DFT results

Task: estimate the r2SCAN result for ScFeGe (I4/mmm) (no spin).
Answer: cell volume per atom 16.1 Å^3/atom

Task: estimate the PET-OMat-S (machine-learned potential) result for Ni₈Pt₃Fe (P2/m).
Answer: cell volume per atom 12.2 Å^3/atom